DFT results

formula; symmetry; system; expt.; method; remark; result
MnZnSn; P4/nmm, no. 129; -; -; r²SCAN; "not the ground state; without LO-TO splitting"; highest-frequency Γ mode without LO–TO splitting 210 cm^-1
Cs2TeCl4I2; I4/mmm, no. 139; -; -; PBEsol; -; θD from the mean sound velocity 112.0 K
HfRhPtPd; Pmmm, no. 47; -; -; SevenNet-l3i5 (machine-learned potential); -; lowest optical phonon frequency at Γ (imaginary shown as negative) 96.39 cm^-1
PNO2Br6; C2/m, no. 12; -; -; rVV10; doubtful; average electron effective mass 6.79 m₀
ordered GaP0.75As0.25; P3m1, no. 156; -; -; r²SCAN; -; mean atomic volume 20.9 Å3/atom
lithium indium telluride; R-3m, no. 166; -; -; r²SCAN; doubtful; unit-cell parameter c 21.21 Å
ScAgGa; Imm2, no. 44; -; -; PBEsol; -; resistivity ρ at 300 K 24.6 μΩ·cm
ordered K2S0.5Se0.5; C2/m, no. 12; -; -; r2SCAN+rVV10; -; θD from the mean sound velocity 197.3 K
K3TaSeTe3; R3m, no. 160; -; -; PBEsol; -; "hole effective mass mh* harmonically averaged over directions 0.644 m₀; elastic stiffness c11 19.10 GPa; elastic stiffness c12 11.03 GPa; elastic stiffness c13 9.66 GPa; elastic stiffness c33 26.75 GPa"
CaLaAuGa; F-43m, no. 216; -; -; PBEsol; -; "density of states within about 0.2 eV of the Fermi energy 0.653 states/eV per atom; average electron speed at the Fermi level 4.627 10⁵ m/s"
TiMoS3Se; Cm, no. 8; keeping the TiZrS3Se lattice; -; HSE06; -; computed Eg 0.00 eV
Sr2PdAl2Ga; P-6m2, no. 187; -; -; PBEsol; -; bulk modulus B 49 GPa
YFe2GeSi; I4mm, no. 107; biaxially strained by +0.75% in the (001) plane; -; mBEEF; doubtful: it relaxed to a cell whose proportions differ from the given one's by over 8%; magnetic moment 1.01 Bohr magnetons per atom
Cd3PCl3; Pm, no. 6; -; Cd3PCl3 (phase not stated): optical gap = 2.7 eV (UV-visible absorption); HSE06; -; computed Eg 2.05 eV
CaAu2Se2; P-3m1, no. 164; keeping the CaAg2Se2 lattice; -; LDA; -; lowest optical phonon frequency at Γ (imaginary shown as negative) -49.34 cm^-1
BeAg2GeTe4; I-42m, no. 121; keeping the BeAg2SnTe4 lattice; -; r2SCAN+rVV10; -; density of states within about 0.2 eV of the Fermi energy 0.199 states/eV per atom
CaBiAsO6; P312; -; -; PBEsol; -; mean atomic volume 13.1 Å3/atom
KIrS2; P63/mmc, no. 194; -; -; PBEsol on HSE06 bands + spin-orbit coupling; -; "orientation-averaged electron mobility at 300 K 119.0 cm² V⁻¹ s⁻¹; ab-plane electron mobility μe at T = 300 K 148.6 cm² V⁻¹ s⁻¹; c-axis electron mobility μn (300 K) 59.86 cm² V⁻¹ s⁻¹; direction-averaged hole drift mobility at 300 K 19.38 cm² V⁻¹ s⁻¹; basal-plane hole mobility at 300 K 24.56 cm² V⁻¹ s⁻¹; hole mobility μh along [001] at 300 K 9.011 cm² V⁻¹ s⁻¹"
ordered CdS0.75Te0.25; Cm, no. 8; ε = -1.5% along [100], all other strain components zero; -; Stillinger-Weber (force field); -; "E(ε) − E(0) 1.970 meV atom⁻¹; applied uniaxial stress (σ > 0 for tension) -1.573 GPa"
Mn2Co3Al; Cmmm, no. 65; -; -; HSEsol; doubtful; mean atomic volume 12.3 Å3/atom
ordered BaS0.25Se0.75; Cmmm, no. 65; biaxially strained by -2.4% in the (100) plane; -; r2SCAN+SOC; -; "E(ε) − E(0) 10.38 meV atom⁻¹; average in-plane stress (tensile positive) -1.998 GPa"
Na2CdZrO4; I-4; -; -; MACE-MPA-0 (machine-learned potential); -; "isotropic shear modulus μ (Hill approximation) 17.00 GPa; VRH-averaged elastic modulus E 45.88 GPa; elastic stiffness c11 61.33 GPa; elastic stiffness c12 39.42 GPa; elastic stiffness c13 48.87 GPa; elastic stiffness c33 65.62 GPa"
SrYAu2Ga2; P-3m1, no. 164; -; -; MACE-MPA-0 (machine-learned potential); -; lowest optical phonon frequency at Γ (imaginary shown as negative) 57.41 cm^-1
HfZr2Pt3Zn3; Amm2, no. 38; -; -; PBEsol; without LO-TO splitting; highest-frequency Γ mode without LO–TO splitting 213 cm^-1